First-principles data

| crystal | symmetry | system | method | remark | result |
|---|---|---|---|---|---|
| strontium calcium oxide SrCaO$_2$ | I4$_1$/amd, No. 141 | Co$_\text{Ca}$ | r2SCAN with HSE06 band edges | - | transition level above valence band (+3/+2) 0.17 eV |
| sodium platinum selenide Na$_2$PtSe$_2$ | Cmc2$_1$, No. 36 | Fe$_\text{Pt}$ | hybrid DFT (HSE06) | - | transition level above valence band (+1/0) 0.15 eV; transition level below conduction band (+1/0) 1.67 eV |
| amorphous HfO2 | - | Rh on Hf's site, mean over sites | hybrid DFT (HSE06) | this method failed its lab check; a learned potential made the glass | transition level above valence band (-2/-3) 3.98 eV; transition level below conduction band (-2/-3) 1.67 eV; transition level above valence band (-1/-3) 3.61 eV; transition level below conduction band (-1/-3) 2.04 eV |
| thallium dysprosium selenide TlDySe$_2$ | R$\bar{3}$m, No. 166 | Se$_\text{i}$ | DD-RSH-CAM | further charges may be stable; 4f levels left out | transition level above valence band (0/-2) 0.85 eV; transition level below conduction band (0/-2) 0.99 eV |
| ruthenium molybdenum selenide RuMo$_2$Se$_4$ | P$\bar{1}$, No. 2 | Sb$_\text{Se}$, crystallographic site 2i, (x, y, z) = (0.12, 0.28, 0.88) | hybrid DFT (HSE06) | - | transition level above valence band (0/-1) 0.34 eV; transition level below conduction band (0/-1) 0.57 eV |
| barium zirconium nitride BaZrN$_2$ | P4/nmm, No. 129 | Ba$_\text{i}$ | r2SCAN with HSE06 band edges | further charges may be stable | transition level above valence band (+1/0) 2.06 eV |
| CuNbO3 | P21/c | Mg on Cu's site | r2SCAN with HSE06 band edges | further charges may be stable | transition level above valence band (+1/0) 1.81 eV |
| diamond-cubic germanium | Fd$\bar{3}$m, No. 227 | (Ga$_\text{Ge}$–In$_\text{Ge}$) defect complex | DFT (r2SCAN) | - | transition level above valence band (0/-1) 0.05 eV; transition level above valence band (-1/-2) 0.25 eV |
| Ir$_2$S$_3$ (diiridium trisulfide) | Pbcn, No. 60 | Va$_\text{S}$, direct coordinates 0 0.55 0.25, Wyckoff symbol 4c | hybrid DFT (HSE06) | - | transition level above valence band (0/-1) 1.25 eV; transition level below conduction band (0/-1) 0.53 eV; transition level above valence band (-1/-2) 1.41 eV; transition level below conduction band (-1/-2) 0.37 eV |
| BiInSe3 | R3m | Sn on Bi's site | DD-RSH-CAM | - | transition level above valence band (+1/-1) 0.60 eV; transition level below conduction band (+1/-1) 0.64 eV |
| amorphous Ga2O3 | - | Cu on Ga's site, mean over sites | hybrid DFT (HSE06) | this method failed its lab check; a learned potential made the glass; often metastable | transition level above valence band (-1/-2) 4.04 eV; transition level below conduction band (-1/-2) -0.29 eV |
| HfTiO$_4$ (hafnium titanate) | I4$_1$/a, No. 88 | Nb$_\text{Ti}$ | r2SCAN with HSE06 band edges | further charges may be stable | transition level above valence band (+1/0) 4.14 eV; transition level below conduction band (+1/0) 0.83 eV |
| Cu$_2$CdSnS$_4$ (copper cadmium tin sulphide) | Pmn2$_1$, No. 31 | Sb$_\text{Sn}$ | hybrid DFT (HSE06) | further charges may be stable | transition level above valence band (+1/-1) 0.65 eV; transition level below conduction band (+1/-1) 0.48 eV |
| β-trisilicon tetranitride | - | Y$_\text{Si}$ | r2SCAN with HSE06 band edges | - | transition level above valence band (0/-1) 0.98 eV; transition level below conduction band (0/-1) 4.79 eV |
| amorphous TiO$_2$ | - | C$_\text{i}$, ⟨…⟩ over sites | DFT (r2SCAN) | the same calculation in HSE06 failed its lab check; a learned potential made the glass | transition level above valence band (0/-1) 2.90 eV; transition level above valence band (-1/-2) 2.97 eV |
| ZnInGaO4 | R3m | Pt on Zn's site | hybrid DFT (HSE06) | further charges may be stable | transition level above valence band (+3/+2) 0.20 eV; transition level below conduction band (+3/+2) 2.82 eV; transition level above valence band (+2/+1) 1.18 eV; transition level below conduction band (+2/+1) 1.85 eV; transition level above valence band (+1/0) 2.13 eV; transition level below conduction band (+1/0) 0.90 eV |